formula & space group & method & remark & result \\
\hline
hexagonal Fe11Mo3Ti5 & No. 187 & DFT (r2SCAN) & - & energy of formation -0.12 eV/atom \\
AgMg2(PO4)2 & I4cm & DFT (r2SCAN) & - & net moment 0.00 μB/atom \\
rhombohedral HgRb2P & No. 166 & r2SCAN+rVV10 & - & density 4.52 g/cm³; energy above competing phases 45 meV/atom; cohesive energy 1.87 eV/atom; states at Fermi level 0.09 per eV per atom \\
orthorhombic CdSrFr4Te4 & No. 23 & r2SCAN+rVV10 & - & density 5.38 g/cm³; energy above competing phases 53 meV/atom \\
tetragonal VLi2F6 & No. 136 & r2SCAN+U & the magnetic order is undecided & net moment 0.11 μB/atom \\
trigonal HfGe4Bi5 & No. 164 & r2SCAN+rVV10 & - & density 8.96 g/cm³; energy above competing phases 231 meV/atom; cohesive energy 3.49 eV/atom; states at Fermi level 0.26 per eV per atom \\
triclinic Ti4Te5 & No. 1 & r2SCAN+rVV10 & - & net moment 0.00 μB/atom \\
Ti2Cu3Al & P63/mmc & DFT (r2SCAN) & - & energy of formation -0.28 eV/atom \\